Simulation summary

Formula	Case	Theory	Remark	IR intensity per cell with the field normal to the surface [km/mol]
α-cristobalite SiO2(101) surface with 4.9 single silanol groups per nm²	band of the O-H stretch of weakly hydrogen-bonded OH bonded to Si (2 modes per cell) at the reacting site before the step O-H* + SiMe2(NMe2)2 → O-SiMe2(NMe2)* + HNMe2, 1.6 nm² supercell	GGA-PBEsol	not checked against measurements	28
clean Si(111)-2×2 with adatoms	band of the antisymmetric Si-H stretch of SiH2 bonded to C and Si (one mode per cell) at the reacting site after the step SiH3CH3(g) → SiH2CH3* + H* (at an adatom and the nearest rest atom (bare Si and bare Si)), 1.5 nm² supercell	GGA-PBEsol	not checked against measurements; the product may have lower forms	0.2